{"formula": "rutile TiO2", "case": "substitutional palladium impurity at the titanium site (Pd_Ti), charge +2, spin 1, about Cs symmetry, nucleus: Ti with 6 O at 1.82 to 2.18 Å, 2.18 Å from the atom with the most spin, mean of 2 alike", "xc": "DD-PBE0 on HSE06 geometries", "remark": "not checked against measurements; a lower, rearranged state exists", "quadrupole coupling eQVzz/h of ⁴⁷Ti [MHz]": -17.1}